Benchmark for Cu4NiGe2S7 (C2)

Density
- calculated, DFT-r2SCAN: 4.49 g/cm³
- expt.: 4.44 g/cm³ (monoclinic, calculated from X-ray cell)